With PBE0-D3(BJ)//ωB97X-D3(BJ), we obtain for the gas-phase dissociative electron attachment e⁻ + InCl3(NHMe2) → InCl2(NHMe2)⁻ + Cl (remark: not checked against measurements) a thermochemical threshold Eth(0 K) of 1.40 eV.

Calculations on the gas-phase dissociative ionization e⁻ + AlH2(NHMe) → AlH2⁺ + NHMe + 2 e⁻ with r2SCAN-D4//ωB97X-D3(BJ) (remark: not checked against measurements) yield a thermochemical threshold Eth(0 K) of 11.34 eV.

Calculations on the gas-phase ion-pair formation e⁻ + n-Si4H10 → SiH3SiH2SiH2SiH2⁺ (rearranged) + H⁻ + e⁻ (parent molecule: tetrasilane) with B2GP-PLYP-D3(BJ)//ωB97X-D3(BJ) (remark: not checked against measurements) yield a thermochemical threshold Eth(0 K) of 9.54 eV.

Calculations on dissociative ionization of gaseous Pb(OH)₂ by electron impact to give Pb(OH) + OH⁺ + 2 e⁻ with B2GP-PLYP-D3(BJ)//ωB97X-D3(BJ) (remark: not checked against measurements) yield a thermochemical threshold Eth(0 K) of 16.33 eV.

Calculations on the gas-phase dissociative electron attachment e⁻ + V(NMe2) → V + NMe2⁻ with PBE0-D3(BJ)//ωB97X-D3(BJ) (remark: not checked against measurements; a ground state's spin is unsure) yield a thermochemical threshold Eth(0 K) of 2.90 eV.

With ωB97M-V//ωB97X-D3(BJ), we obtain for the ionizing electron–Si(OH)₃ collision in the gas phase that yields the Si(OH)₂ cation, a neutral OH fragment and 2 free electrons (remark: not checked against measurements) a thermochemical threshold Eth(0 K) of 12.34 eV.

With CCSD(T)//ωB97X-D3(BJ), we obtain for the gas-phase dissociative electron attachment e⁻ + Ir(MeCp) → Ir + MeCp⁻ (remark: not checked against measurements; includes a large, rough spin-orbit shift) a thermochemical threshold Eth(0 K) of 1.35 eV.

Calculations on LaH(NH₂)⁺ formation from gas-phase LaH₂(NH₂) (e⁻ + LaH₂(NH₂) → LaH(NH₂)⁺ + H + 2e⁻) with B2GP-PLYP-D3(BJ)//ωB97X-D3(BJ) (remark: not checked against measurements) yield a thermochemical threshold Eth(0 K) of 8.01 eV.

With B2GP-PLYP-D3(BJ)//ωB97X-D3(BJ), we obtain for the gas-phase dissociative electron attachment e⁻ + RhMe(CO)4 → RhMe(CO)3⁻ + CO (remark: not checked against measurements) a thermochemical threshold Eth(0 K) of -0.26 eV.

Calculations on the gas-phase ion-pair formation e⁻ + SiMe2I2 → SiMe2I⁺ + I⁻ + e⁻ with PBE0-D3(BJ)//ωB97X-D3(BJ) (remark: not checked against measurements) yield a thermochemical threshold Eth(0 K) of 6.96 eV.

With r2SCAN-D4//ωB97X-D3(BJ), we obtain for the gas-phase dissociative electron attachment e⁻ + Rh(CO)(PH3) → Rh(PH3)⁻ + CO (remark: not checked against measurements; a ground state's spin is unsure) a thermochemical threshold Eth(0 K) of 1.52 eV.

With B2GP-PLYP-D3(BJ)//ωB97X-D3(BJ), we obtain for the gas-phase ion-pair formation e⁻ + AuMe(CO) → Au(CO)⁺ + CH3⁻ + e⁻ (remark: not checked against measurements) a thermochemical threshold Eth(0 K) of 11.10 eV.

With B2GP-PLYP-D3(BJ)//ωB97X-D3(BJ), we obtain for the gas-phase dissociative ionization e⁻ + GeCl2(NMe3) → GeCl2⁺ + NMe3 + 2 e⁻ (remark: not checked against measurements) a thermochemical threshold Eth(0 K) of 11.32 eV.

With r2SCAN-D4//ωB97X-D3(BJ), we obtain for the gas-phase dissociative electron attachment e⁻ + SiH3(NEtMe) → SiH3 + NEtMe⁻ (remark: not checked against measurements) a thermochemical threshold Eth(0 K) of 2.90 eV.

With PBE0-D3(BJ)//ωB97X-D3(BJ), we obtain for the gas-phase dissociative ionization e⁻ + AlMe2(CH2Ph) → AlMe(CH2Ph)⁺ (rearranged) + CH3 + 2 e⁻ (remark: not checked against measurements) a thermochemical threshold Eth(0 K) of 9.16 eV.

Calculations on dissociative ionization of gaseous AlH(NCO) by electron impact to give AlH + NCO⁺ + 2 e⁻ with PBE0-D3(BJ)//ωB97X-D3(BJ) (remark: not checked against measurements) yield a thermochemical threshold Eth(0 K) of 15.64 eV.

Calculations on the gas-phase dissociative ionization e⁻ + GaCl2(NMe3) → GaCl2 + NMe3⁺ + 2 e⁻ with ωB97M-V//ωB97X-D3(BJ) (remark: not checked against measurements) yield a thermochemical threshold Eth(0 K) of 8.93 eV.

With B2GP-PLYP-D3(BJ)//ωB97X-D3(BJ), we obtain for the ionizing electron–ScCl₂(NCO) collision in the gas phase that yields the ScCl₂ cation, a neutral NCO fragment and 2 free electrons (remark: not checked against measurements) a thermochemical threshold Eth(0 K) of 12.53 eV.

With B2GP-PLYP-D3(BJ)//ωB97X-D3(BJ), we obtain for the gas-phase dissociative ionization e⁻ + AsCl2(NEt2) → AsCl(NEt2)⁺ + Cl + 2 e⁻ (remark: not checked against measurements) a thermochemical threshold Eth(0 K) of 9.80 eV.

Calculations on the gas-phase dissociative ionization e⁻ + HfCl4(thf) → HfCl4⁺ + THF + 2 e⁻ (thf: tetrahydrofuran) with r2SCAN-D4//ωB97X-D3(BJ) (remark: not checked against measurements) yield a thermochemical threshold Eth(0 K) of 12.12 eV.

With PBE0-D3(BJ)//ωB97X-D3(BJ), we obtain for the gas-phase dissociative electron attachment e⁻ + Ru(acac)(CO) → Ru(CO)⁻ + acac (acac: acetylacetonato) (remark: not checked against measurements) a thermochemical threshold Eth(0 K) of 2.72 eV.

With B2GP-PLYP-D3(BJ)//ωB97X-D3(BJ), we obtain for the gas-phase dissociative ionization e⁻ + MgH(NMe2) → MgH⁺ + NMe2 + 2 e⁻ (remark: not checked against measurements) a thermochemical threshold Eth(0 K) of 9.90 eV.

Calculations on the gas-phase dissociative ionization e⁻ + CH3CF=CH2 → CH2=CF⁺ + CH3 + 2 e⁻ (parent molecule: 2-fluoropropene) with PBE0-D3(BJ)//ωB97X-D3(BJ) yield a thermochemical threshold Eth(0 K) of 13.27 eV.

With PBE0-D3(BJ)//ωB97X-D3(BJ), we obtain for the gas-phase ion-pair formation e⁻ + V(O)Me2 → VMe2⁺ (rearranged) + O⁻ + e⁻ (remark: not checked against measurements) a thermochemical threshold Eth(0 K) of 11.29 eV.